DFT results

According to PET-MAD-S 1.6 (machine-learned potential), Ta3W5 (P4/mmm) has a formation energy of -0.08 eV per atom.
According to PET-OMAD-S (machine-learned potential), Nb2CSi (P6_3/mmc) has a formation energy of -0.64 eV per atom.
At the GGA-PBEsol level, Na4MgSiGeSe6 (P1) shows a formation energy of -0.91 eV per atom.
At the r²SCAN level, Ti3WCu2 (P4/mmm) shows a formation energy of -0.04 eV per atom.
At the HSE level, Mg3PdAu (Cmcm) (remark: doubtful: it includes the strain energy of another functional's geometry) shows a formation energy of -0.61 eV per atom.
According to optPBE-vdW, Ru3Ir2Co5 (P3m1) (remark: doubtful: it includes the strain energy of another functional's geometry) has a formation energy of 0.10 eV per atom.
At the GGA-PBEsol level, LaCN2Cl (P2_1/m) shows a formation energy of -1.33 eV per atom.
At the r2SCAN+D3(BJ) level, PuBr3 (Cmcm) shows a formation energy of -2.17 eV per atom. Measurements on PuBr3 (Cmcm) find a formation enthalpy of -187.8 kcal/mol (298 K).
According to HSE, ordered Sr2Ir2GaSi0.5Ge0.5 (I4mm) (remark: doubtful: it includes the strain energy of another functional's geometry) has a formation energy of -0.69 eV per atom.
At the r2SCAN+rVV10 level, InCdTiCl6 (P312) (remark: doubtful: it includes the strain energy of another functional's geometry) shows a formation energy of -1.55 eV per atom.
According to r2SCAN+D3(BJ)-ATM, Ta2NbAsP2 (Amm2) has a formation energy of -0.96 eV per atom.
According to PET-OMAD-S (machine-learned potential), InGeTe3 (P2_1/m) has a formation energy of -0.11 eV per atom.
At the r²SCAN level, BaMg5Al2 (Immm) shows a formation energy of -0.11 eV per atom.
According to r²SCAN, NiAg2Ir4 (Cm) has a formation energy of 0.41 eV per atom.
At the r2SCAN+rVV10+SOC level, CaCu2GeSe4 (I-42m) (remark: doubtful: it includes the strain energy of another functional's geometry) shows a formation energy of -0.70 eV per atom.
According to GGA-PBEsol, HfSnSe2Te2 (C2/m) has a formation energy of -0.62 eV per atom.